{"formula": "MgNi4Zn", "sg": "F-43m", "xc": "SCAN+rVV10", "density of states N(E) averaged over approximately E_F ± 0.4 eV [states/eV per atom]": 0.909}
{"formula": "Mg2Sc3Ag", "sg": "P4/mmm, tetragonal", "xc": "optB88-vdW", "density of states N(E) averaged over approximately E_F ± 0.4 eV [states/eV per atom]": 1.093}
{"formula": "NbW3Se6Te2", "sg": "Pm, monoclinic", "xc": "r2SCAN+rVV10", "density of states N(E) averaged over approximately E_F ± 0.4 eV [states/eV per atom]": 0.272}
{"formula": "Cu3AgAl3", "sg": "P1, triclinic", "xc": "SOGGA", "density of states N(E) averaged over approximately E_F ± 0.4 eV [states/eV per atom]": 0.283, "mixing enthalpy with respect to R3 Ag4Al3 and R3 Cu4Al3 [meV/atom]": 21.43}
{"formula": "Ta2WMoCo8", "sg": "P3m1", "xc": "DFT-PBEsol", "density of states N(E) averaged over approximately E_F ± 0.4 eV [states/eV per atom]": 1.487, "largest atomic spin magnetic moment [μ_B]": 0.000}
{"formula": "C15 TaV2", "case": "Mg_Ta, 1 out of 8", "xc": "DFT (r2SCAN)", "density of states N(E) averaged over approximately E_F ± 0.4 eV [states/eV per atom]": 1.091}
{"formula": "CaNi4O8", "sg": "R-3m, rhombohedral", "case": "Si_Ni (site 2 of 2), 1 out of 8", "xc": "BEEF-vdW", "density of states N(E) averaged over approximately E_F ± 0.4 eV [states/eV per atom]": 0.517, "spin polarisation near the Fermi level [%]": 37.72, "cell spin magnetic moment [μ_B]": 3.805, "largest atomic spin magnetic moment [μ_B]": 1.378}
{"formula": "AuCu5Sn6", "sg": "P-3m1, trigonal", "xc": "DFT-PBEsol", "density of states N(E) averaged over approximately E_F ± 0.4 eV [states/eV per atom]": 0.327}
{"formula": "HfZn3Al3", "sg": "R-3m, rhombohedral", "xc": "DFT-PBEsol", "density of states N(E) averaged over approximately E_F ± 0.4 eV [states/eV per atom]": 0.346, "Hill shear modulus [GPa]": 54.34, "VRH-averaged elastic modulus E [GPa]": 135.4, "stiffness matrix element C11 [GPa]": 194.3, "stiffness matrix element C12 [GPa]": 48.01, "stiffness matrix element C13 [GPa]": 41.12}
{"formula": "In5CP4", "sg": "I4/m, tetragonal", "xc": "DFT (r2SCAN)", "density of states N(E) averaged over approximately E_F ± 0.4 eV [states/eV per atom]": 0.502}
{"formula": "InAl5N5As", "sg": "P3m1", "case": "C substituting for N (site 1 of 5), 1 in 15", "xc": "r2SCAN+SOC", "density of states N(E) averaged over approximately E_F ± 0.4 eV [states/eV per atom]": 0.059}
{"formula": "La2MnAuN", "sg": "P4/mmm, tetragonal", "case": "neutral V_La, 30-atom simulation cell", "xc": "r2SCAN+rVV10", "density of states N(E) averaged over approximately E_F ± 0.4 eV [states/eV per atom]": 0.588, "spin polarisation near the Fermi level [%]": -2.86, "cell spin magnetic moment [μ_B]": 21.83, "largest atomic spin magnetic moment [μ_B]": 3.447}